Simulation summary

DFT (LDA) gives tetragonal ScTiAg4 [P4/mmm, no. 123] a density of states within about 0.2 eV of the Fermi level of 0.501 states/eV per atom, a spin polarisation near the Fermi level of 14.64 % and a largest spin moment on one atom of 0.546 μB.